Calculated properties

compound & space group & case & method & remark & result \\
\hline
amorphous InGaZnO_x (In/Ga/Zn molar ratio 1/3/2) & - & O atom (bonded to 1 In, 2 Ga and 1 Zn; 3.59 Å from the defect) at an O vacancy holding one H (charge +1; as H on metal; the missing O was bonded to 2 In, 1 Ga and 1 Zn; nearest metals In at 2.1 Å, In at 2.2 Å, Ga at 2.2 Å, Zn at 2.6 Å and Zn at 3.6 Å) & LAK on r2SCAN geometries & such values missed their lab check; a learned potential made the glass & C_Q (e²qQ/h) of ¹⁷O 2.43 MHz \\
fcc Ir symmetric tilt Σ5 (310)/[001] GB with Ru solute & - & Ir substitutional site, 1.8 Å off the boundary plane, 1 solute/0.94 nm² & r2SCAN & this method missed its lab check & segregation energy relative to a substitutional site in bulk Ir (negative = favorable segregation) 0.13 eV \\
C + Pb system (two neutral atoms in free space) & - & lowest-lying state found, unrestricted orbitals & scalar-relativistic r2SCAN & - & 2M_S at R = 0.2 Å 0.00; 2M_S at R = 0.25 Å 0.00; 2M_S at R = 0.3 Å 0.00; 2M_S at R = 0.35 Å 0.00; 2M_S at R = 0.4 Å 0.00; 2M_S at R = 0.45 Å 0.00 \\
NiSi2 & Fm-3m & interstitial Ni & RPBE + defect scattering theory & not checked against measurements; the real crystal may never be dilute in its defects & Δρ_0/c in the dilute limit 6.86 μΩ cm per at.% \\
HfSiO4 & I41/amd & vacancy of Hf next to a vacancy of O, charge -3, spin 1/2, about Cs symmetry, nucleus: O with 1 Si at 1.63 Å and 2 Hf at 2.19 to 2.28 Å, 1.63 Å from the atom with the most spin & r2SCAN on HSE06 geometries & the sign means little, as η is near 1 & nuclear quadrupole coupling constant of ¹⁷O 3.15 MHz \\
baddeleyite-type hafnium(IV) oxide & - & V(O)–Sn(Hf), charge +1, spin 1/2, on the O site with 3 Hf at a mean 2.08 Å, about C1 symmetry, nucleus: Hf with 6 O at 2.01 to 2.21 Å, 3.38 Å from the atom with the most spin & HSE06 & this charge is never the stable one; the isotropic part lacks core polarization & A_iso(¹⁷⁷Hf) 12.2 MHz; ¹⁷⁷Hf anisotropic hyperfine parameter b (A∥ = a + 2b) 1.41 MHz \\
amorphous In-Ga-Zn oxide (In:Ga:Zn = 1:1:4) & - & O atom (bonded to 1 In and 3 Zn; 3.88 Å from the defect) at interstitial H (charge +1; as a hydroxyl; nearest metals Ga at 2.5 Å, Zn at 2.5 Å, Zn at 2.6 Å, Zn at 2.7 Å and In at 2.8 Å) & r2SCAN & such values missed their lab check; a learned potential made the glass & C_Q (e²qQ/h) of ¹⁷O 2.88 MHz; electric-field-gradient (EFG) asymmetry η 0.79 \\
α-aluminum(III) oxide & R-3c & V(Al), charge +1, spin 1, about C1 symmetry, nucleus: Al with 6 O at 1.84 to 2.01 Å, 1.87 Å from the atom with the most spin, mean of 2 alike & DD-PBE0 on HSE06 geometries & the state is in doubt & e²qQ/h of ²⁷Al -2.35 MHz; Voronoi spin population of the atom -0.004 electrons \\
amorphous Ga-Zn oxide (Ga:Zn = 1:1) & - & O atom (neighbours Ga at 1.85 Å (which has 4 O), Ga at 1.86 Å (3 O), Zn at 2.00 Å (5 O); 3.38 Å from the defect) at an O vacancy (charge +1; the missing O was bonded to 2 Ga and 2 Zn; nearest metals Zn at 1.9 Å, Ga at 2.0 Å, Ga at 2.5 Å, Zn at 2.6 Å and Zn at 3.1 Å) & LAK on r2SCAN geometries & a learned potential made the glass; this form is never the stable one in HSE06 & s-orbital spin population in the atom's PAW sphere 0.003 electrons; p spin population ρ_p inside the atom's PAW sphere 0.052 electrons \\
SiCl2OH adsorbed on Si-terminated tetragonal MoSi2(112) & - & - & rev-vdW-DF2 & - & shortest O–Si bond length between adsorbate and surface 1.84 angstrom; shortest Si–Mo bond length between adsorbate and surface 2.48 angstrom; d_min(Si_ads-Si_surf) 2.66 angstrom; O–H bond distance in the adsorbate 0.98 angstrom; O–Si bond distance in the adsorbate 1.83 angstrom; Si–Cl bond distance in the adsorbate 2.10 angstrom \\
bixbyite yttrium sesquioxide & - & V(O), charge 0, atom: Y with 5 O at 2.22 to 2.35 Å, 2.3 Å from the defect & r2SCAN & leaves out electrons in basins with no nucleus & Y Bader charge q (ground state) 1.93 e; defect-induced change in the Bader charge on yttrium -0.27 e \\
ferroelectric o-phase (Pca21) Hf0.5Zr0.5O2 (001) layer between two grounded Ti-terminated TiN (111) contacts & - & 8 cation planes thick, ordered alloy, rock-salt TiN strained to fit the film, abrupt single-domain model, polarization counted from cubic fluorite, with 1/2 O removed for each outermost cation at its top interface, polarized toward the top interface & r2SCAN+rVV10 & not checked against measurements; the film became distorted at an interface & P_z(mid-film structure) − P_z(cubic fluorite) at zero field 51.0 μC cm⁻²; dielectric displacement at the film centre 50.4 μC cm⁻²; out-of-plane strain ε_33 at the film's midplane (reference: bulk at the same in-plane lattice) 0.1 %; average out-of-plane polar off-centering of cations relative to anions in the bulk 0.29 angstrom \\